First-principles data

formula & system & functional & remark & transition-state interatomic distance of the Si–Si bond made in the reaction [Å] & d(H–Si) at the TS (bond formed) [Å] & d(Si–H) at the TS (bond cleaved) [Å] & lower bound on the TS imaginary frequency [cm^-1] \\
\hline
clean Si(001)-(2×1) terraces separated by rebonded SB steps & reaction SiH4(g) → SiH3* + H* (dissociative adsorption) at the two atoms of the upper terrace's last dimer (bare Si and bare Si), lateral cell area of 4.73 nm² & r2SCAN+rVV10 & the steps were kept buckled, though a level form with spins is lower in some methods & 2.89 & 1.63 & 1.68 & 165 \\